Calculated properties

TaMn3 (Fm-3m) by r²SCAN -> magnetic moment 0.30 μB per atom
tetragonal Al<sub>2</sub>TeS<sub>2</sub> (I4<sub>1</sub>md) by r2SCAN+rVV10 -> magnetic moment 0.00 μB per atom
monoclinic TiAl<sub>7</sub>La<sub>24</sub>O<sub>48</sub> (Cm) by HSE06 (remark: the magnetic order is undecided) -> magnetic moment 0.01 μB per atom
rhombohedral WCaF<sub>6</sub> (R-3m) by HSE06 (remark: the magnetic order is undecided) -> magnetic moment 0.25 μB per atom
SrSnF6 (Fm-3m) by r2SCAN0 -> magnetic moment 0.00 μB per atom
rhombohedral Hf<sub>4</sub>CuN<sub>3</sub> (R-3m) by r²SCAN -> magnetic moment 0.00 μB per atom
tetragonal InRu<sub>6</sub>Co (P4/mmm) by r²SCAN (remark: the magnetic order is undecided) -> magnetic moment 0.29 μB per atom
tetragonal Pb<sub>2</sub>ZnHgSb<sub>4</sub> (I-4) by r2SCAN+rVV10 -> magnetic moment 0.00 μB per atom
monoclinic Na<sub>2</sub>AsSe<sub>2</sub>S (C2/m) by vdW-DF3-opt2 -> magnetic moment 0.00 μB per atom
monoclinic CuYTe<sub>2</sub> (P2/m) by r2SCANh -> magnetic moment 0.00 μB per atom
monoclinic In<sub>3</sub>SbS<sub>6</sub> (P2<sub>1</sub>/m) by r2SCAN+rVV10 -> magnetic moment 0.00 μB per atom
monoclinic CuPbAgTe<sub>3</sub> (P2<sub>1</sub>/m) by r2SCAN+rVV10 -> magnetic moment 0.00 μB per atom